Calculated properties

| crystal | space group | case | functional | result |
|---|---|---|---|---|
| BMn2Re (170) | Cmcm, #63 | - | r2SCAN | surface formation energy 3.06 J m⁻² |
| cubic BaF2 | Fm-3m | - | r2SCAN | magnetic moment 0.00 μB/atom |
| 3C-CSi | F-43m, #216 | bands: hse06, direction: fastest, kelvin: 300, field: 100, length: 50 | ensemble Monte Carlo (on r2SCAN's valleys corrected by HSE06) | Monte Carlo electron mobility along the field 2900 cm²/(V s) |
| BiCa4O3 | P6_3/mmc, #194 | - | r2SCAN, from the optical spectrum | plasma frequency of the conduction electrons 3.46 eV |
| As2CuS6TlZn2 | I-42m, #121 | - | r2SCAN | shear elastic modulus 19 GPa; modulus of elasticity 48 GPa |
| Ag2BInTe4 | I-4, #82 | - | r2SCAN | magnetic moment 0.00 μB/atom |
| SbTe4 | R-3m | (10-17) surface | r2SCAN+rVV10 | surface formation energy 0.32 J m⁻² |
| CdGa4N4O | R3m, #160 | no spin | r2SCAN | ΔHf -0.70 eV atom⁻¹ |